Simulation summary

crystal & space group & method & bulk modulus [GPa] \\
\hline
Fe5CoPd3Pt & Pmm2, no. 25 & PET-OMat-S (machine-learned potential) & 118 \\
Ta2Mo3 & R-3m, no. 166 & PET-OMat-S (machine-learned potential) & 230 \\
SrCuMnSe3 & P21/m & SevenNet-l3i5 (machine-learned potential) & 44 \\
Tl2Cu2GeTe4 & Fmm2, no. 42 & MACE-MPA-0 (machine-learned potential) & 26 \\